Simulation summary

isotropic Eliashberg theory in r2SCAN run on TbGa₃ (space group P6₃/mmc, no. 194) finished: isotropic Eliashberg Tc (r2SCAN, SOC-corrected where applicable) = 0.0 K
isotropic Eliashberg theory in r2SCAN run on CsCl-type AgZn finished: isotropic Eliashberg Tc (r2SCAN, SOC-corrected where applicable) = 0.1 K
isotropic Eliashberg theory in r2SCAN run on NaCl-type ScS finished: isotropic Eliashberg Tc (r2SCAN, SOC-corrected where applicable) = 8.5 K
isotropic Eliashberg theory in r2SCAN run on ZrB (space group R-3m, no. 166) finished: isotropic Eliashberg Tc (r2SCAN, SOC-corrected where applicable) = 0.0 K
isotropic Eliashberg theory in r2SCAN run on ScGe (space group Cmcm, no. 63) finished: isotropic Eliashberg Tc (r2SCAN, SOC-corrected where applicable) = 0.0 K
isotropic Eliashberg theory in r2SCAN run on SrCu₃Si₂ (space group C2/m, no. 12) finished: isotropic Eliashberg Tc (r2SCAN, SOC-corrected where applicable) = 0.8 K
Eliashberg theory (on r2SCAN's linear response, with PBEsol's spin-orbit correction) run on NbW₄ (space group R-3m, no. 166), spin-orbit: if heavy finished: isotropic Eliashberg Tc (r2SCAN, SOC-corrected where applicable) = 0.0 K, r2SCAN superconducting critical temperature from the anisotropic Eliashberg equations with any spin–orbit coupling (SOC) correction applied = 0.0 K, electron-phonon interaction constant λ = 0.19, Allen-Dynes logarithmic average frequency ωln (r2SCAN, any SOC correction included) = 19.5 meV, γ (r2SCAN, with SOC correction if any) = 5.00 mJ/(mol K²), product λ⟨ω²⟩ of EPC constant and mean square phonon frequency in r2SCAN, with any SOC correction = 89 meV²
isotropic Eliashberg theory in r2SCAN run on Nd3As2Se (space group Immm) finished: isotropic Eliashberg Tc (r2SCAN, SOC-corrected where applicable) = 0.0 K